Computed values

formula, space group, functional, remark, result
Al0.6875Ga0.3125N/AlN on AlN(10−10), -, HSE06 + SOC, this method failed a lab check: barrier for holes, hole barrier from the first layer into the second 0.289 eV
SrS2(112) on top of Y3Al5O12(110), -, r²SCAN+rVV10, -, shortest distance across 2.27 Å
Fddd Ag2SeO4(001) on P-3m1 MgBr2(0001), -, r²SCAN+rVV10 with HSE06 band edges, -, valence offset (film less substrate) 0.923 eV; conduction offset (film less substrate) -2.50 eV
"Ag(110) on top of CaCl2(110), coincidence cell 4", -, r²SCAN+rVV10, this method failed a lab check: work of separation, work of separation 0.414 J/m²
Y3ScO6, "R-3, no. 148", DD-r²SCANH with spin-orbit coupling, -, calculated band gap 7.33 eV
I4/mmm Pt2Si(101) on Fm-3m Ir(111), -, r²SCAN+rVV10, -, work of separation 3.21 J/m²; shortest distance across 2.53 Å; contact potential -0.538 eV
NaScO2(10-14) on top of InAs(110), -, r²SCAN+rVV10, -, work of separation 0.401 J/m²; shortest distance across 2.18 Å; interface dipole -1.25 eV
ML Bi2Te3 in contact with Bi(0001), -, r²SCAN+rVV10 with HSE06 band edges, "this method failed a lab check: a barrier's change between two contacts, against spectra", hole barrier 1.40 eV
Fm-3m TiN(100) on P212121 Rb2S5(001), -, r²SCAN+rVV10, -, shortest distance across 2.44 Å; interface dipole -1.20 eV
ZnGa2O4(100)/CdSnAs2(100), -, r²SCAN+rVV10 with HSE06 band edges, -, valence offset (film less substrate) -2.98 eV; conduction offset (film less substrate) 1.25 eV
Pm-3m NdCd(111) on P-3m1 PtS2(0001), -, r²SCAN+rVV10, -, shortest distance across 2.64 Å; interface dipole -1.65 eV
P-31c Ti3O(0001) on P63/mmc MoSe2(0001), -, r²SCAN+rVV10, -, shortest distance across 2.52 Å; interface dipole 0.201 eV